Simulation summary

Task: estimate the r2SCAN meta-GGA result for orthorhombic MgZn4S5 in Imm2, No. 44.
Answer: electron band mass 0.21 m_0

Q: What does GLLB-SC give for monoclinic Zn2Cd2S3Se in Cm, No. 8?
A: The electron band mass is 0.17 m_0.